Compound  Symmetry  System  Theory  Result
scheelite-type yttrium orthovanadate  I4₁/a, no. 88  Oᵢ× center, simulation box of 24 atoms  DFT (r2SCAN)  maximum change in position of a host atom 0.581 angstrom
cubic Be₄FeSi  F4̄3m, no. 216  Re_Fe center, x_Re = 25%  PBEsol+DMFT  maximum long-time d-shell magnetic moment in the paramagnetic phase 0.136 Bohr magnetons; largest equal-time local magnetic moment of any d shell 1.581 Bohr magnetons
In2Ga4P3As3  P1  neutral As vacancy (next to 3 Ga and 1 In), 24-atom cell  DFT (r2SCAN)  average outward relaxation of the first-neighbor shell around the defect -0.134 angstrom; maximum change in position of a host atom 0.951 angstrom
trigonal GaGeTe₃  P3̄1m, no. 162  -  rVV10  enthalpy of formation -0.09 eV/atom
orthorhombic LaFe₂AlO₆  Imm2, no. 44  (100) surface plane, t_film = 11.1 Å  DFT-PBEsol  electronic DOS in a window of about ±0.2 eV centered on the Fermi energy 0.463 states/eV per atom; DOS spin polarization near E_F -48.54 %; largest atomic spin magnetic moment 2.999 Bohr magnetons
orthorhombic La₂PdPtPAsO₂  Pmm2, no. 25  -  PBEsol+DMFT  computed E_gap 0.00 eV
Co3Si  P63/mmc  Ag substituting for Si, 1 in 6  SevenNet-l3i5 (machine-learned potential)  energy of substitution 3.28 eV
rhombohedral BiScTe₃  R3m, no. 160  -  r²SCAN+D3(BJ)  enthalpy of formation -0.41 eV/atom
MoOCl3  C2  neutral O vacancy, 30-atom cell  r²SCAN+rVV10  cell spin magnetic moment 8 Bohr magnetons; largest atomic spin magnetic moment 1.231 Bohr magnetons
CuZrF6  C2/m  -  DFT-PBEsol  magnetic moment 0.12 μ_B/atom
LiPoO2Br  P21/m  (001) surface, 14.3 Å film  HISS  ionization energy 6.87 eV
VZn5Pt3  Imm2  -  MACE-MPA-0 (machine-learned potential)  volume per atom 14.5 Å^3/atom